Simulation summary

When In on Si's site with added H near the interface of SiO2 on Si(001) (model 3) (3.4 Å into the Si from interface 1) is calculated with TASK (remark: one site in one model; a metastable level in HSE06; the passivant doesn't stay bonded at the defect; its rebonding leaves an atom further out short of a bond; its depth differs with its charge; the same calculation in HSE06 missed its lab check), the Fermi energy relative to the Si VBM at which charge states -1 and -2 are equally stable is 0.94 eV.
When interstitial Si near the interface of HfO2/SiO2 on Si(001) (2.2 Å into the amorphous SiO2 from interface 2, the first interface of SiO2 with HfO2, bonded to 4 O at charge +2, bonded to 2 O at charge 0) is calculated with HSE06 hybrid DFT (remark: one site in one model; includes a wider rearrangement of the stack; the defect moves or rebonds away from this site; not converged with the cell's size; its depth differs with its charge; this method missed its lab check), the Fermi energy relative to the Si VBM at which charge states +2 and 0 are equally stable is 0.85 eV, the E_C − E_t (+2/0, Si) is 0.28 eV, the Fermi level above the amorphous SiO₂ VBM at which charge states +2 and 0 have equal formation energy is 4.51 eV, the E_C − E_t (+2/0, a-SiO₂) is 2.96 eV, the Fermi level above the amorphous HfO₂ VBM at which charge states +2 and 0 have equal formation energy is 4.04 eV and the E_C − E_t (+2/0, a-HfO₂) is 1.51 eV.
We ran HISS on interstitial O near the interface of HfO2 on Si(001) (0.6 Å into the Si from interface 2, the lower (001) face of Si against HfO2, bonded to 2 Si at charge +2, bonded to 2 Si at charge 0) (remark: one site in one model; a metastable level in HSE06; the same calculation in HSE06 missed its lab check) and found that its Fermi energy relative to the Si VBM at which charge states +2 and +1 are equally stable is 1.24 eV.
We ran TASK on a Si dangling bond (backed by three Si, a centre of the Pb family) with N in place of the Si near the interface of Si(001) surface covered with Si₂N₂O (at a depth of 0.9 Å in the Si from interface 1) (remark: one site in one model; a metastable level in HSE06; the defect moves or rebonds away from this site; a nearby site is lower; a lower state of another sort isn't counted; the same calculation in HSE06 missed its lab check) and found that its Fermi energy relative to the Si VBM at which charge states +2 and +1 are equally stable is 0.65 eV.
When a single Si vacancy in the near-interface region of Si₃N₄ on (111)-oriented Si (Si side of interface 1, 0.7 Å in, 1×N + 3×Si bonding) is calculated with HISS (remark: one site in one model; a metastable level in HSE06; a nearby site is lower; a lower state of another sort isn't counted; the defect moves or rebonds away from this site; includes a wider rearrangement of the stack; the same calculation in HSE06 missed its lab check), the Fermi energy relative to the Si VBM at which charge states +2 and 0 are equally stable is 0.66 eV.
When a single Si vacancy in the near-interface region of Si₄O₅N₂ on (001)-oriented Si (at a depth of 3.4 Å in the Si from interface 1) is calculated with HSE06 hybrid DFT (remark: one site in one model; a nearby site is lower; a lower state of another sort isn't counted; this method missed its lab check), the Fermi energy relative to the Si VBM at which charge states -1 and -2 are equally stable is 1.13 eV.